Relaxed structures from a DFT study of interstitial Mo at the 90° Shockley partial in Si (Fd-3m)

They can include metastable forms and reference structures, such as a clean host or a free molecule. Learned potentials proposed many of the starting structures, and made any amorphous part.

The defect in the dipole's cell (MoSi576), relaxed in r2SCAN:
577
Lattice="18.8433 -18.9121 -0.0004 21.0148 18.9121 -0.0003 0 0 15.3992" pbc="T T T"
Si 16.467 -12.98 0.027
Si 23.084 -12.99 0.043
Si 18.679 -12.197 0.029
Si 25.256 -12.155 0.043
Si 11.93 -9.851 0.018
Si 25.222 -9.821 0.002
Si 7.474 -6.657 0.04
Si 9.704 -5.789 0.039
Si 31.827 -2.827 0.007
Si 35.381 2.771 0.049
Si 30.755 3.359 0.022
Si 30.728 5.782 0.019
Si 32.957 6.663 0.025
Si 26.253 9.06 0.003
Si 28.493 9.857 0.022
Si 15.183 12.158 0.001
Si 21.756 12.214 0.022
Si 17.355 12.999 0.011
Si 23.971 13.001 0.036
Si 17.27 15.35 0.037
Si 21.011 -16.15 0.081
Si 16.573 -15.339 0.054
Si 9.694 -3.373 0.061
Si 5.072 -2.748 0.092
Si 31.65 -0.451 0.088
Si 38.025 -0.385 0.101
Si 35.803 0.426 0.098
Si 8.645 2.9 0.128
Si 4.343 3.57 0.092
Si 23.876 15.361 0.069
Si 19.444 16.162 0.053
Si 4.745 -0.391 0.241
Si 2.491 0.405 0.159
Si 9.088 0.621 0.526
Si 11.354 0.63 1.429
Si 15.733 -0.396 1.705
Si 13.144 -3.475 1.827
Si 15.442 -2.742 1.831
Si 22.353 -0.387 1.832
Si 17.991 0.395 1.78
Si 24.589 0.426 1.837
Si 18.276 2.744 1.832
Si 11.771 2.912 1.789
Si 13.985 3.598 1.813
Si 15.327 -12.202 1.947
Si 15.296 -9.835 1.92
Si 21.941 -9.848 1.926
Si 28.518 -9.792 1.883
Si 17.525 -9.053 1.917
Si 10.813 -9.028 1.945
Si 24.135 -9.043 1.925
Si 30.748 -6.784 1.908
Si 17.553 -6.691 1.883
Si 24.148 -6.702 1.897
Si 32.928 -5.973 1.915
Si 13.081 -5.856 1.877
Si 19.784 -5.902 1.885
Si 26.35 -5.931 1.89
Si 26.404 -3.598 1.878
Si 32.866 -3.642 1.93
Si 19.887 -3.544 1.856
Si 28.602 -2.894 1.949
Si 22.121 -2.739 1.863
Si 24.944 2.765 1.874
Si 27.24 3.514 1.9
Si 20.51 3.552 1.854
Si 14.051 5.936 1.852
Si 20.625 5.911 1.88
Si 27.327 5.885 1.912
Si 29.596 6.624 1.935
Si 16.256 6.705 1.872
Si 22.858 6.704 1.894
Si 9.685 6.803 1.87
Si 16.281 9.049 1.902
Si 29.609 9.03 1.944
Si 22.896 9.066 1.918
Si 11.904 9.809 1.881
Si 25.128 9.85 1.931
Si 18.478 9.855 1.911
Si 18.445 12.209 1.938
Si 17.7 -16.141 1.99
Si 19.896 -15.349 1.999
Si 13.104 -13.007 1.954
Si 19.787 -12.994 1.961
Si 21.983 -12.201 1.963
Si 10.825 -6.623 1.952
Si 6.32 -5.888 1.97
Si 6.249 -3.515 2.005
Si 35.008 -2.762 1.955
Si 8.468 -2.649 2.022
Si 34.763 -0.401 2.02
Si 31.989 2.673 1.972
Si 5.44 2.769 2.028
Si 34.201 3.539 1.97
Si 7.568 3.663 2.041
Si 7.508 5.995 1.974
Si 25.108 12.22 1.956
Si 20.643 13.005 1.951
Si 20.544 15.361 1.981
Si 22.74 16.154 2
Si 1.425 -0.398 2.079
Si 32.546 0.353 2.075
Si 39.036 0.412 2.054
Si 5.812 0.422 2.192
Si 29.331 -0.646 2.283
Si 8.089 -0.311 2.384
Si 12.37 -0.304 3.424
Si 14.661 0.406 3.606
Si 12.022 -2.647 3.743
Si 19.047 -0.4 3.722
Si 14.992 2.749 3.731
Si 10.772 3.761 3.74
Si 18.633 -9.845 3.847
Si 14.164 -9.052 3.841
Si 20.846 -9.053 3.846
Si 27.416 -9.053 3.813
Si 14.191 -6.671 3.807
Si 20.871 -6.695 3.816
Si 27.414 -6.735 3.811
Si 29.635 -6.07 3.826
Si 16.444 -5.905 3.803
Si 23.083 -5.893 3.818
Si 29.67 -3.772 3.814
Si 16.541 -3.542 3.765
Si 23.177 -3.537 3.796
Si 18.8 -2.753 3.776
Si 25.394 -2.747 3.798
Si 31.285 -0.621 3.807
Si 25.63 -0.394 3.755
Si 21.288 0.413 3.753
Si 27.867 0.371 3.761
Si 28.355 2.697 3.823
Si 21.588 2.763 3.782
Si 17.213 3.538 3.76
Si 23.846 3.56 3.8
Si 17.321 5.894 3.792
Si 23.96 5.92 3.821
Si 10.778 6.066 3.783
Si 12.998 6.74 3.782
Si 19.535 6.7 3.807
Si 26.214 6.69 3.839
Si 13.003 9.06 3.806
Si 19.571 9.058 3.833
Si 15.195 9.846 3.825
Si 21.786 9.852 3.846
Si 21.011 -16.152 3.931
Si 16.555 -15.352 3.907
Si 16.455 -12.992 3.879
Si 23.083 -12.993 3.893
Si 18.67 -12.205 3.88
Si 25.254 -12.16 3.893
Si 11.926 -9.854 3.869
Si 25.22 -9.828 3.853
Si 7.476 -6.659 3.89
Si 9.705 -5.79 3.888
Si 9.696 -3.374 3.911
Si 31.799 -2.902 3.86
Si 5.074 -2.749 3.942
Si 35.358 2.752 3.906
Si 30.712 3.376 3.868
Si 4.343 3.567 3.942
Si 30.71 5.792 3.866
Si 32.944 6.658 3.874
Si 26.251 9.066 3.857
Si 28.494 9.854 3.872
Si 15.165 12.183 3.852
Si 21.757 12.211 3.871
Si 17.343 13.004 3.863
Si 23.972 12.999 3.885
Si 17.244 15.355 3.889
Si 23.879 15.358 3.918
Si 19.423 16.161 3.907
Si 37.955 -0.394 3.98
Si 2.497 0.404 4.01
Si 35.692 0.394 3.999
Si 8.647 2.899 3.978
Si 4.75 -0.393 4.091
Si 9.095 0.621 4.375
Si 11.359 0.631 5.278
Si 28.851 -0.567 5.636
Si 15.729 -0.396 5.561
Si 17.986 0.396 5.642
Si 11.773 2.913 5.639
Si 28.517 -9.799 5.733
Si 30.737 -6.805 5.743
Si 17.548 -6.698 5.734
Si 24.152 -6.697 5.745
Si 13.08 -5.856 5.728
Si 19.779 -5.906 5.736
Si 26.356 -5.926 5.733
Si 26.424 -3.588 5.716
Si 13.143 -3.475 5.677
Si 19.882 -3.546 5.708
Si 28.643 -2.889 5.712
Si 15.441 -2.742 5.683
Si 22.113 -2.739 5.717
Si 22.346 -0.384 5.683
Si 24.583 0.417 5.681
Si 18.274 2.744 5.686
Si 24.943 2.759 5.723
Si 27.242 3.512 5.746
Si 13.987 3.597 5.663
Si 20.508 3.552 5.71
Si 14.052 5.935 5.703
Si 20.624 5.911 5.732
Si 16.257 6.705 5.717
Si 22.857 6.705 5.749
Si 9.684 6.798 5.721
Si 16.281 9.048 5.743
Si 11.904 9.796 5.734
Si 17.699 -16.144 5.836
Si 19.895 -15.35 5.846
Si 13.075 -13.038 5.802
Si 19.787 -12.995 5.81
Si 15.305 -12.223 5.796
Si 21.983 -12.2 5.812
Si 15.284 -9.849 5.77
Si 21.942 -9.847 5.775
Si 17.517 -9.062 5.767
Si 10.811 -9.029 5.796
Si 24.137 -9.04 5.773
Si 10.824 -6.624 5.802
Si 32.905 -5.967 5.779
Si 6.321 -5.888 5.82
Si 32.85 -3.63 5.813
Si 34.984 -2.755 5.816
Si 31.908 2.639 5.807
Si 34.151 3.495 5.816
Si 27.323 5.883 5.765
Si 7.507 5.992 5.824
Si 29.592 6.624 5.793
Si 29.608 9.03 5.797
Si 22.896 9.067 5.77
Si 18.477 9.854 5.758
Si 25.127 9.853 5.785
Si 18.444 12.208 5.783
Si 25.108 12.221 5.807
Si 20.642 13.002 5.797
Si 20.542 15.357 5.824
Si 22.739 16.15 5.845
Si 6.251 -3.516 5.854
Si 8.47 -2.65 5.871
Si 1.426 -0.401 5.921
Si 34.495 -0.425 5.873
Si 32.091 0.255 5.902
Si 39.036 0.409 5.889
Si 5.442 2.767 5.877
Si 7.568 3.661 5.89
Si 5.82 0.422 6.038
Si 8.095 -0.312 6.232
Si 12.368 -0.304 7.276
Si 27.876 0.337 7.54
Si 14.658 0.407 7.459
Si 29.642 -3.762 7.639
Si 16.54 -3.542 7.616
Si 23.186 -3.537 7.642
Si 18.799 -2.752 7.628
Si 25.406 -2.747 7.638
Si 12.022 -2.646 7.593
Si 19.057 -0.4 7.58
Si 25.632 -0.395 7.596
Si 21.304 0.411 7.616
Si 14.99 2.751 7.583
Si 21.593 2.761 7.636
Si 17.211 3.541 7.611
Si 10.771 3.76 7.59
Si 17.319 5.898 7.641
Si 10.778 6.065 7.633
Si 12.998 6.737 7.635
Si 16.549 -15.355 7.749
Si 16.452 -12.995 7.724
Si 23.084 -12.992 7.742
Si 18.667 -12.206 7.727
Si 25.255 -12.159 7.742
Si 11.925 -9.856 7.718
Si 18.632 -9.846 7.696
Si 25.221 -9.826 7.701
Si 14.163 -9.053 7.691
Si 20.847 -9.053 7.695
Si 27.417 -9.051 7.661
Si 7.476 -6.657 7.74
Si 14.191 -6.671 7.657
Si 20.873 -6.695 7.665
Si 27.416 -6.733 7.655
Si 29.635 -6.063 7.652
Si 16.444 -5.905 7.653
Si 23.086 -5.892 7.666
Si 9.705 -5.789 7.739
Si 28.355 2.669 7.661
Si 35.349 2.75 7.742
Si 30.708 3.367 7.728
Si 23.853 3.553 7.654
Si 30.709 5.786 7.724
Si 23.963 5.916 7.673
Si 19.534 6.7 7.658
Si 26.215 6.69 7.691
Si 32.942 6.655 7.725
Si 13.003 9.055 7.657
Si 19.57 9.058 7.681
Si 26.251 9.066 7.709
Si 15.199 9.833 7.669
Si 21.785 9.852 7.697
Si 28.493 9.856 7.723
Si 15.17 12.166 7.69
Si 21.757 12.211 7.719
Si 17.343 13.003 7.707
Si 23.972 12.998 7.735
Si 17.251 15.356 7.732
Si 19.427 16.161 7.747
Si 21.014 -16.152 7.777
Si 9.696 -3.373 7.761
Si 31.767 -2.882 7.757
Si 5.075 -2.75 7.789
Si 37.924 -0.396 7.781
Si 2.508 0.405 7.845
Si 35.642 0.387 7.77
Si 8.646 2.898 7.828
Si 4.344 3.568 7.79
Si 23.879 15.356 7.765
Si 4.757 -0.393 7.934
Si 31.242 -0.606 8.027
Si 9.093 0.62 8.226
Si 11.356 0.631 9.129
Si 29.06 -0.607 9.271
Si 15.73 -0.396 9.412
Si 13.143 -3.474 9.528
Si 28.652 -2.895 9.546
Si 15.441 -2.742 9.534
Si 22.382 -0.385 9.543
Si 17.988 0.397 9.492
Si 18.274 2.745 9.536
Si 11.772 2.912 9.491
Si 13.985 3.598 9.516
Si 15.321 -12.208 9.645
Si 15.293 -9.838 9.619
Si 21.945 -9.844 9.624
Si 28.518 -9.795 9.582
Si 17.523 -9.055 9.616
Si 10.813 -9.028 9.645
Si 24.14 -9.036 9.622
Si 30.737 -6.786 9.581
Si 17.553 -6.692 9.583
Si 24.159 -6.693 9.593
Si 32.925 -5.996 9.619
Si 13.081 -5.855 9.577
Si 19.785 -5.901 9.585
Si 26.364 -5.921 9.577
Si 32.885 -3.671 9.643
Si 26.434 -3.583 9.563
Si 19.889 -3.542 9.556
Si 22.122 -2.736 9.564
Si 24.636 0.408 9.552
Si 24.958 2.755 9.577
Si 27.258 3.499 9.592
Si 20.51 3.552 9.56
Si 14.05 5.936 9.556
Si 20.625 5.911 9.583
Si 27.33 5.874 9.611
Si 29.594 6.628 9.644
Si 16.255 6.705 9.568
Si 22.858 6.704 9.599
Si 9.685 6.802 9.57
Si 16.281 9.049 9.593
Si 29.608 9.032 9.647
Si 22.896 9.066 9.62
Si 11.902 9.811 9.579
Si 25.128 9.85 9.637
Si 18.477 9.854 9.607
Si 18.445 12.207 9.628
Si 20.643 13.004 9.644
Si 17.7 -16.142 9.676
Si 19.896 -15.348 9.691
Si 13.095 -13.016 9.651
Si 19.788 -12.993 9.657
Si 21.985 -12.198 9.659
Si 10.825 -6.623 9.652
Si 6.32 -5.889 9.67
Si 6.25 -3.516 9.704
Si 35.008 -2.764 9.664
Si 8.469 -2.65 9.72
Si 1.428 -0.399 9.744
Si 34.664 -0.41 9.745
Si 39.039 0.411 9.692
Si 31.965 2.665 9.663
Si 5.441 2.769 9.726
Si 34.187 3.526 9.664
Si 7.568 3.663 9.739
Si 7.508 5.994 9.673
Si 25.108 12.219 9.659
Si 20.545 15.359 9.669
Si 22.741 16.152 9.69
Si 32.395 0.321 9.823
Si 5.817 0.422 9.887
Si 8.092 -0.312 10.083
Si 12.365 -0.304 11.126
Si 28.114 0.31 11.313
Si 14.655 0.406 11.308
Si 12.02 -2.647 11.443
Si 19.064 -0.399 11.428
Si 25.789 -0.395 11.429
Si 14.989 2.749 11.433
Si 10.77 3.762 11.441
Si 18.64 -9.838 11.545
Si 14.169 -9.046 11.54
Si 20.853 -9.046 11.544
Si 27.421 -9.04 11.509
Si 14.195 -6.667 11.507
Si 20.881 -6.688 11.514
Si 27.425 -6.719 11.503
Si 29.643 -6.032 11.495
Si 16.448 -5.902 11.503
Si 23.095 -5.884 11.514
Si 29.688 -3.724 11.483
Si 16.545 -3.539 11.465
Si 23.197 -3.527 11.488
Si 18.805 -2.751 11.477
Si 25.419 -2.734 11.478
Si 21.315 0.41 11.461
Si 28.411 2.667 11.495
Si 21.596 2.761 11.485
Si 17.21 3.541 11.46
Si 23.858 3.553 11.5
Si 17.319 5.897 11.491
Si 23.965 5.915 11.523
Si 10.777 6.067 11.483
Si 12.995 6.746 11.485
Si 19.533 6.702 11.507
Si 26.221 6.676 11.54
Si 13.001 9.067 11.504
Si 19.57 9.06 11.531
Si 15.201 9.833 11.523
Si 21.784 9.854 11.545
Si 15.178 12.165 11.546
Si 21.011 -16.15 11.625
Si 16.571 -15.34 11.598
Si 16.466 -12.982 11.573
Si 23.085 -12.989 11.591
Si 18.678 -12.197 11.577
Si 25.256 -12.154 11.591
Si 11.931 -9.848 11.567
Si 25.225 -9.82 11.55
Si 7.474 -6.658 11.591
Si 9.704 -5.79 11.589
Si 9.694 -3.374 11.612
Si 31.845 -2.917 11.581
Si 5.073 -2.748 11.638
Si 38.023 -0.388 11.628
Si 35.799 0.417 11.613
Si 35.38 2.765 11.592
Si 30.744 3.389 11.571
Si 4.343 3.57 11.638
Si 30.726 5.8 11.571
Si 32.957 6.668 11.575
Si 26.253 9.058 11.56
Si 28.494 9.854 11.574
Si 21.756 12.213 11.568
Si 17.353 12.997 11.557
Si 23.971 13.001 11.584
Si 17.264 15.347 11.583
Si 23.878 15.36 11.613
Si 19.44 16.16 11.598
Si 2.493 0.405 11.688
Si 8.645 2.899 11.678
Si 31.495 -0.619 11.796
Si 4.746 -0.392 11.78
Si 9.089 0.621 12.077
Si 29.411 -0.64 12.997
Si 11.353 0.631 12.979
Si 15.729 -0.396 13.259
Si 17.985 0.397 13.336
Si 11.771 2.912 13.34
Si 28.519 -9.789 13.43
Si 30.747 -6.77 13.419
Si 17.558 -6.688 13.432
Si 24.155 -6.696 13.444
Si 13.081 -5.855 13.427
Si 19.79 -5.898 13.434
Si 26.357 -5.92 13.425
Si 26.413 -3.585 13.41
Si 13.143 -3.475 13.377
Si 19.897 -3.539 13.405
Si 28.615 -2.885 13.359
Si 15.441 -2.742 13.382
Si 22.134 -2.736 13.412
Si 22.417 -0.388 13.372
Si 24.688 0.41 13.358
Si 18.274 2.746 13.384
Si 24.967 2.755 13.421
Si 27.271 3.469 13.428
Si 13.984 3.599 13.364
Si 20.509 3.554 13.406
Si 14.05 5.938 13.403
Si 20.624 5.913 13.431
Si 16.256 6.703 13.419
Si 22.856 6.706 13.446
Si 9.685 6.805 13.42
Si 16.283 9.046 13.445
Si 11.902 9.82 13.431
Si 17.707 -16.137 13.532
Si 19.901 -15.345 13.544
Si 13.112 -12.999 13.501
Si 19.791 -12.99 13.508
Si 15.334 -12.197 13.495
Si 21.987 -12.197 13.51
Si 15.3 -9.83 13.469
Si 21.945 -9.844 13.474
Si 10.814 -9.028 13.496
Si 17.53 -9.049 13.465
Si 24.139 -9.038 13.471
Si 10.825 -6.623 13.502
Si 32.938 -5.989 13.48
Si 6.318 -5.886 13.52
Si 32.891 -3.664 13.508
Si 35.025 -2.764 13.513
Si 32.004 2.678 13.493
Si 34.212 3.548 13.514
Si 27.342 5.856 13.459
Si 7.507 5.996 13.523
Si 29.602 6.623 13.494
Si 29.61 9.029 13.498
Si 22.895 9.068 13.469
Si 18.479 9.853 13.458
Si 25.127 9.852 13.483
Si 18.449 12.206 13.482
Si 25.106 12.222 13.507
Si 20.646 13.004 13.496
Si 20.55 15.359 13.523
Si 22.745 16.154 13.543
Si 6.247 -3.514 13.554
Si 8.466 -2.649 13.571
Si 1.443 -0.395 13.61
Si 34.821 -0.397 13.554
Si 32.625 0.371 13.556
Si 39.066 0.418 13.569
Si 5.438 2.77 13.576
Si 7.566 3.664 13.589
Si 5.805 0.422 13.738
Si 8.084 -0.311 13.932
Si 12.366 -0.304 14.974
Si 14.656 0.406 15.156
Si 16.545 -3.54 15.313
Si 23.198 -3.531 15.344
Si 18.805 -2.751 15.323
Si 25.418 -2.736 15.344
Si 12.021 -2.647 15.292
Si 19.068 -0.4 15.264
Si 25.677 -0.378 15.329
Si 21.321 0.409 15.287
Si 14.99 2.75 15.28
Si 21.597 2.761 15.328
Si 17.21 3.542 15.31
Si 23.857 3.553 15.342
Si 10.77 3.762 15.29
Si 17.319 5.898 15.342
Si 10.777 6.067 15.332
Si 12.996 6.745 15.332
Si 18.639 -9.838 15.396
Si 14.169 -9.048 15.39
Si 20.852 -9.047 15.395
Si 27.421 -9.044 15.361
Si 14.194 -6.668 15.356
Si 20.879 -6.689 15.364
Si 27.402 -6.72 15.357
Si 29.64 -6.099 15.366
Si 16.448 -5.902 15.352
Si 23.092 -5.887 15.366
Si 29.671 -3.802 15.355
Mo 29.472 -1.376 15.351
Si 27.93 0.384 15.383
Si 28.391 2.697 15.387
Si 23.965 5.916 15.367
Si 19.533 6.702 15.357
Si 26.221 6.679 15.379
Si 13.002 9.067 15.353
Si 19.57 9.06 15.383
Si 15.204 9.829 15.375
Si 21.784 9.854 15.396
